Computed values

r2SCAN with HSE06 band edges gives an O-on-F antisite (O<sub>F</sub>) in lead fluoride sulfate (Pb<sub>2</sub>(SO<sub>4</sub>)F<sub>2</sub>) (C2/c) an emission width at 300 K (electron capture at charge 0) of 0.67 eV.
r2SCAN with HSE06 band edges predicts that F on the O site (F<sub>O</sub>) in V<sub>3</sub>AlO<sub>9</sub> (C2/c) (8f (0.17, 0.04, 0.85)) (remark: further charges may be stable) has a transition level above valence band (+1/0) of 2.78 eV and a transition level below conduction band (+1/0) of 1.12 eV.
DFT (r2SCAN) gives Ti3P-type Ta<sub>3</sub>Ge (001) (terminated by Ta (out of TaGe), with Ge (out of TaGe) and Ta beneath) a tensile surface stress averaged over directions of 2.0 N/m.
hybrid DFT (HSE06) gives ScPSe<sub>4</sub> (C2/m) a calculated layer band gap of 1.73 eV.
hybrid DFT (HSE06) gives In<sub>2</sub>Ba<sub>4</sub>O<sub>7</sub> (Cmcm) a calculated layer band gap of 2.14 eV.
DFT (r2SCAN) predicts that the (001) surface of beta-TiFeH (Pmma) (ending in half a plane of H over Ti) has an outer atoms move out from slab middle (H) of -0.13 Å.
r2SCAN+rVV10 with HSE06 band edges predicts that C<sub>13</sub>H<sub>11</sub>ClCuN<sub>3</sub> (Cmc2<sub>1</sub>) (remark: only lower bounds) has a p type limit above valence band of 0.85 eV and a n type limit below conduction band of 0.56 eV.
DFT (r2SCAN) predicts that V<sub>2</sub>ZnNa<sub>2</sub>O<sub>7</sub> (101) (P-42<sub>1</sub>m) (terminated by O (out of 3 O), with Na, 2 O (out of 3 O) and V beneath) has a surface energy of 0.41 J/m².
r2SCAN+rVV10 gives In<sub>2</sub>Se<sub>5</sub> (100) (I4/m) (terminated by 2 Se, with In<sub>2</sub>Se beneath) a filled surface states above valence top of 0.13 eV and a tensile surface stress averaged over directions of 0.1 N/m.
hybrid DFT (HSE06) gives Gd on the Cu site (Gd<sub>Cu</sub>) in Cu<sub>6</sub>BaGe<sub>2</sub>S<sub>8</sub> (Pbcm) (8e site (0.44, 0.59, 0.55)) (remark: 4f levels left out) a transition level above valence band (+2/0) of 1.09 eV, a transition level below conduction band (+2/0) of 1.00 eV, a transition level above valence band (0/-2) of 1.71 eV and a transition level below conduction band (0/-2) of 0.38 eV.
hybrid DFT (HSE06) predicts that Fe interstitial migration in θ-aluminum oxide (1+ charge state, unpaired electrons: 3) (remark: this method missed its lab check) has a migration barrier (along [0 1 0]) of 0.24 eV.
r2SCAN with HSE06 band edges gives the O self-interstitial (O<sub>i</sub>) in LiCl·H<sub>2</sub>O (Cmcm) a transition level above valence band (+2/+1) of 0.33 eV, a transition level below conduction band (+2/+1) of 6.61 eV, a transition level above valence band (+1/0) of 1.02 eV, a transition level below conduction band (+1/0) of 5.93 eV, a transition level above valence band (0/-2) of 3.14 eV and a transition level below conduction band (0/-2) of 3.81 eV.
r2SCAN with HSE06 band edges gives a Sn-on-Cu antisite (Sn<sub>Cu</sub>) in kiddcreekite (WSnCu<sub>6</sub>S<sub>8</sub>) (remark: further charges may be stable) a transition level above valence band (+1/0) of 1.55 eV and a transition level below conduction band (+1/0) of 0.05 eV.
r2SCAN+rVV10 gives the (100) facet of silver cyanate (AgOCN) (P2<sub>1</sub>/m) (O-terminated, with C beneath, from the bulk band edges) an electron affinity of 3.02 eV.
hybrid DFT (HSE06) gives Mo<sub>3</sub>WS<sub>8</sub> (0001) (P-6m2) (S-terminated, with W beneath, from the bulk band edges) an ionization potential of 5.60 eV.
r2SCAN with HSE06 band edges gives Sb on Sn's site in Cu2ZnSnSe3S (P1) a unpaired electrons (charge +1) of 0.00 and a unpaired electrons (charge 0) of 1.